Computed values

When orthorhombic V4MoCr3 (space group Pmmm) is calculated with DFT (r2SCAN), the electronic density of states near the Fermi level (within about 0.4 eV) is 0.960 states/eV per atom.
When the (10-10) facet of hexagonal Sc3IrRh2Sn3 (space group P-62m) (6.4-Å-thick slab) is calculated with TM, the electronic density of states near the Fermi level (within about 0.2 eV) is 0.795 states/eV per atom.
We ran DFT-PBEsol on TiSi2-type TiGe2 and found that its ΔEf is -0.5 eV/atom.
When Te substituting for S (next to 2 Cd and 2 Zn) in Cd3Zn3S2Se4 (space group Pm) (1 in 4) is calculated with hybrid DFT (HSE06), the theoretical width of the largest electronic gap close to EF is 1.657 eV and the theoretical occupied-unoccupied gap is 1.657 eV.
We ran SCAN+rVV10 on the (010) facet of monoclinic In2GaP2As (space group Cm) (8.2-Å-thick slab) (remark: doubtful: it includes the strain energy of another functional's geometry) and found that its γ_surf is 0.8 J/m².
We ran DFT-PBEsol on BaMg6Ag4 (space group P-6m2) and found that its electronic density of states near the Fermi level (within about 0.4 eV) is 0.540 states/eV per atom.
We ran SG4 on the (110) facet of tetragonal TaMo (space group P4mm) (9.0-Å-thick slab) and found that its electronic density of states near the Fermi level (within about 0.2 eV) is 0.878 states/eV per atom.
When the (010) facet of orthorhombic Bi2S2Se (space group Immm) (5.5-Å-thick slab) is calculated with N12-SX, the E_vac − E_CBM is 3.6 eV.
When substitutional Ti on the Zr site in rhombohedral Hf2ZrFe9 (space group R-3m) (site fraction 1/4) is calculated with r2SCAN+rVV10 (remark: doubtful), the electronic density of states near the Fermi level (within about 0.4 eV) is 0.503 states/eV per atom, the degree of spin polarisation around EF is -19.12 %, the total spin magnetic moment of the cell is 71.96 Bohr magnetons and the maximum local spin moment is 2.638 Bohr magnetons.
When a neutral C interstitial in Sc8C3O (space group R-3m) (48-atom cell, from the pure elements) is calculated with optB86b-vdW (remark: doubtful: it includes the strain energy of another functional's geometry), the ΔEf is -1.7 eV.
We ran DFT-PBEsol on Ti4Cu9Ag3 (space group Pm-3m) (remark: doubtful: the cell and its end members may not have kept one structure) and found that its excess enthalpy over a mechanical mixture of Fm-3m TiCu3 and Fm-3m TiAg3 is 10.13 meV atom⁻¹.
When orthorhombic ErCrO3 is calculated with HSE12, the total magnetic moment per atom is 1.2 μB/atom.
When the (010) facet of monoclinic BaYCuSe3 (space group P2_1/m) (8.2-Å-thick slab) is calculated with MS-PBEl (remark: doubtful: it includes the strain energy of another functional's geometry), the γ_surf is 0.5 J/m².
When the (010) facet of monoclinic Cs4IrO4 (space group C2/m) (6.7-Å-thick slab) is calculated with DFT-PBEsol, the E_vac − E_CBM is 0.9 eV.
We ran HSEsol on the (100) facet of monoclinic In3GaAl2N6 (space group C2) (9.9-Å-thick slab) and found that its theoretical bandgap energy is 1.9 eV.
When substitutional Sb on the Te site (site 5 of 5) in triclinic ordered Bi2S0.5Te2.5 (space group P1) (site fraction 1/15) is calculated with MS-B86bl (remark: doubtful: it includes the strain energy of another functional's geometry), the ΔE_sub is 1.0 eV.